Computed values

| compound | symmetry | functional | volume [Å³/atom] |
|---|---|---|---|
| Cu1 Se4 W1 | P2/c | DFT (LDA) | 19.2 |